Computed values

Compound; Case; Theory; C-H bond length (bond that breaks during the reaction) [Å]; Mayer bond order for the carbon–hydrogen bond that undergoes cleavage in the reaction; C–H distance (bond formed in the reaction) [Å]; C-H Mayer bond order (bond formed by the reaction)
reactant complex of the gas-phase abstraction Cu(P(CH3)3)(acac) + CH3 → Cu(CH3C(O)CHC(CH2)O)(P(CH3)3) + CH4; "doublet; acac: acetylacetonate"; ωB97X-D3(BJ); 1.10; 0.96; 5.05; 0.00